{"compound": "FeSi-type OsSi", "space_group": "P213", "system": "+2% biaxial strain in the (111) plane", "method": "B3LYP", "calculated direct gap E_g,dir [eV]": 1.569, "experiment": "unstrained OsSi (P213): band gap 0.34 eV (direct)"}